First-principles data

Formula, Case, Method, Remark, ⁷¹Ga quadrupolar coupling constant C_Q [MHz]
low-density amorphous InGaZnO4 (5.53 g/cm³), "Ga atom (bonded to 5 O at 1.91 to 2.19 Å), defect-free, quenched sample 2", HSE06 on r²SCAN geometries, such values missed their lab check; a learned potential made the glass, 9.9